First-principles data

gaseous Mn(CO)2, name: dicarbonylmanganese | r2SCAN-D4//ωB97X-D3(BJ) (remark: not checked against measurements) | vertical ionization energy 7.42 eV | vertical electron affinity 0.47 eV
a-InGaZnO4 (cooling rate 3 K/ps), Zn atom (bonded to 4 O; 3.79 Å from the defect) at an O vacancy (charge +2; the missing O was bonded to 3 Ga; nearest metals Ga at 1.7 Å, Ga at 2.1 Å, Ga at 2.7 Å, Ga at 2.7 Å and In at 3.3 Å) | LAK on r2SCAN geometries (remark: such values missed their lab check; a learned potential made the glass; includes a lasting rearrangement of the glass) | quadrupole coupling C_Q of ⁶⁷Zn 14.4 MHz
reaction Al(acac)(CH3)2* → Al(CH3)2* + acac* on Al-terminated RuAl(100), acac: acetylacetonate | r2SCAN+rVV10//rev-vdW-DF2 (remark: this method puts whole depositions too far uphill) | reaction energy (each species adsorbed separately) 1.85 eV
low quartz (silicon(IV) oxide), Mg(Si)–C(Si) pair, q = -2 | r²SCAN | Bader charge of O (one atom 3.0 Å from the defect's centre) -1.58 e | Bader charge of Si (one atom 3.2 Å from the defect's centre) 3.23 e | Bader charge of O (one atom 3.3 Å from the defect's centre) -1.62 e | Bader charge of Si (one atom 3.5 Å from the defect's centre) 3.22 e | Bader charge of Si (one atom 3.6 Å from the defect's centre) 3.21 e | Bader charge of Si (one atom 3.8 Å from the defect's centre) 3.22 e
one palladium atom incorporated on the nickel sublattice of NiSi at 0.3 Å below the Ni/Si-terminated (111) face, b < a < c setting | BEEF-vdW on rescaled rev-vdW-DF2 geometries (remark: the same calculation in rev-vdW-DF2 missed its lab check on pure metals) | substitution energy (Pd taken from solid Pd, Ni returned to ferromagnetic solid Ni) -0.18 eV | segregation energy (from the like site 4.0 Å deep, negative if this site is favored) -0.51 eV
β-Si3N4(10-10) surface with 4.5 NH2/nm² and 4.5 NH/nm², recoil ejection of H from the surface, outermost H coordinated to 1 N of the surface, kicked straight out along the normal, lateral cell area 1.32 nm², 0 K | r²SCAN (remark: not checked against measurements) | frozen-atom removal energy (to take neutral H far away with every atom frozen) 4.80 eV
titanium disilicide (TiSi2) (Fddd), Pt(Ti), lattice parameters ordered a < b < c | PBEsol + defect scattering theory (remark: not checked against measurements) | residual resistivity in the dilute limit (averaged over directions) 36.2 μΩ cm per at.%
CH3C(CH3)N on the (111) surface of copper | rev-vdW-DF2 | shortest bond from adsorbate N to surface Cu 1.94 Å | C-C bond length within the adsorbate 1.50 Å | C-N bond length within the adsorbate 1.29 Å
Si in place of one Mo atom 0.7 Å below the Mo(111) surface | RPBE on rescaled rev-vdW-DF2 geometries (remark: the same calculation in rev-vdW-DF2 missed its lab check on pure metals) | substitution energy (Si taken from solid Si, Mo returned to solid Mo) -1.14 eV | segregation energy (from the like site 5.2 Å deep, negative if this site is favored) -1.06 eV
amorphous Al2O3 with 7.2 OH per 100 Å² of surface, bis(ethylcyclopentadienyl)ruthenium adsorbed on a full inhibitor layer of acetic acid (bound by AcOH + OH* → C2H3O2* + H2O; 5.4 per nm²), less one molecule per cell,, slab cell with a surface area of 1.11 nm² | ωB97M-V//r2SCAN+rVV10 (remark: not checked against measurements; includes a rearrangement of the surface; one patch of a glass that a learned potential made; the reference layer relaxed to a lower form; the slab has a lower form) | molecular adsorption energy (negative if bound) -0.97 eV
clean Ru(0001), reaction Ru(tmm)(CO)3 → Ru(tmm)(CO)2* + CO* (Ru(tmm)(CO)3 = tricarbonyl(trimethylenemethane)ruthenium) at a full inhibitor layer of aniline (bound by aniline → C6H6N* + ½ H2; 1.9 per nm²), less one molecule per cell,, surface cell area 1.57 nm², p = 10 Pa | transition-state theory on rev-vdW-DF2//r2SCAN+rVV10 (remark: not checked against measurements; the product can fall back, so it assumes a further step that takes 1 s; with estimated vibrations) | log10 of the net rate per site in s⁻¹, ignoring competing reactions (150 °C) 2.2 | log10 of the net rate per site in s⁻¹, ignoring competing reactions (250 °C) 1.8 | log10 of the net rate per site in s⁻¹, ignoring competing reactions (350 °C) 1.5
clean amorphous HfO2 surface, ligand transfer O* + CCl4 → O-CCl3* + Cl*, which hands Cl to a top Hf atom (originally bonded to 5 O), A = 1.19 nm² per surface cell | HSE06-D3(BJ)//r2SCAN+rVV10 (remark: not checked against measurements; a lower path may exist; one patch of a glass that a learned potential made) | activation barrier (from the adsorbed state) 0.86 eV | transition-state energy (relative to the separated reactants) -0.12 eV | reverse barrier 2.10 eV | overall barrier (largest rise from any state to a later one) 0.86 eV